DFT results

With DFT-r2SCAN, we obtain for an O atom (bonded to 1 In and 2 Ga; 3.29 Å from the defect) at an O vacancy (charge +2; the missing O was bonded to 1 In, 1 Ga and 2 Zn; nearest metals Zn at 1.8 Å, Zn at 1.8 Å, Ga at 2.7 Å, In at 3.0 Å and Zn at 3.0 Å) in amorphous InGaZnO4 (cooled at 3 K/ps) (remark: not checked against measurements; a learned potential made the glass; includes a lasting rearrangement of the glass; without the cell's charged background, about 0.2 eV higher per unit of positive charge; with the core hole its sign may differ) a ΔEB(O 1s, initial state) with respect to the pristine-film O average of 0.58 eV and an initial-state oxygen 1s core-electron binding energy minus that of the same atom without the defect of 0.32 eV.